First-principles data

1. RbLiBeTe2 in I-4m2: HSE calculated Eg (direct) 2.92 eV